First-principles data

r²SCAN gives the Mg_Cu + N_i defect complex in copper (Fm3̄m, #225) (separated by 4.05 Å, 1 host atom adjacent to both, 6 Cu around N, 108-site supercell) a change in the relaxation volume on pairing of 0.4 Å³, a largest displacement of a host atom of 0.15 Å, a Bader charge of Mg of 1.53 e, a shortest Mg-Cu distance of 2.53 Å, a displacement of Mg off the lattice site of 0.03 Å and a Bader charge of N of -1.21 e.

r²SCAN gives the C-O pair (interstitial C and interstitial O) in CuAl2 (I4/mcm) (θ phase structure, 96-site supercell, 4.82 Å apart, sharing no host neighbours, C beside 4 Al, O beside 4 Al) a change in the relaxation volume on pairing of 0.2 Å³, a largest displacement of a host atom of 0.24 Å, a Bader charge of C of -2.64 e, a shortest C-Al distance of 1.95 Å, a Bader charge of O of -1.83 e and a shortest O-Al distance of 1.90 Å.

r²SCAN gives the Cu_Ir + C_i defect complex in iridium (Fm3̄m, #225) (separated by 4.33 Å, 1 host atom adjacent to both, 6 Ir around C, 108-site supercell) a change in the relaxation volume on pairing of -0.1 Å³, a largest displacement of a host atom of 0.13 Å, a Bader charge of Cu of 0.40 e, a shortest Cu-Ir distance of 2.65 Å, a displacement of Cu off the lattice site of 0.03 Å and a Bader charge of C of -0.61 e.

r²SCAN gives Mn on one Al site paired with F displaced from the center of a second, vacant Al site in aluminium (Fm3̄m, #225) (108-site supercell, pair separation 4.40 Å, lattice-site separation 4.88 Å, 1 common host neighbor, F coordinated by 3 Al) a change in the relaxation volume on pairing of 1.0 Å³, a largest displacement of a host atom of 0.20 Å, a Bader charge of Mn of -0.34 e, a shortest Mn-Al distance of 2.69 Å, a displacement of Mn off the lattice site of 0.06 Å and a Bader charge of F of -1.05 e.

r²SCAN predicts that the Al-C pair (Al on Ru's site and interstitial C) in Ru (P63/mmc) (96-site supercell, 4.51 Å apart, sharing 1 host neighbour, C beside 6 Ru) has a change in the relaxation volume on pairing of -0.3 Å³, a largest displacement of a host atom of 0.12 Å, a Bader charge of Al of 2.02 e, a shortest Al-Ru distance of 2.60 Å, a displacement of Al off the lattice site of 0.06 Å and a Bader charge of C of -0.83 e.

r²SCAN predicts that the Cu-In complex formed by replacing two Ag atoms with one Cu and one In in metallic silver (Fm3̄m, #225) (cell with 108 lattice sites, actual separation 2.87 Å, nominal site separation 2.90 Å, 4 mutual host neighbours) has a change in the relaxation volume on pairing of 0.7 Å³, a largest displacement of a host atom of 0.05 Å, a Bader charge of Cu of 0.07 e, a shortest Cu-Ag distance of 2.83 Å, a displacement of Cu off the lattice site of 0.02 Å and a Bader charge of In of 0.46 e.

r²SCAN predicts that the O-O pair (interstitial O) in Rh (Fm-3m) (108-site supercell, 2.23 Å apart, sharing 2 host neighbours, each O beside 4 Rh) has a change in the relaxation volume on pairing of -0.4 Å³, a largest displacement of a host atom of 0.32 Å, a Bader charge of O of -0.84 e and a shortest O-Rh distance of 1.88 Å.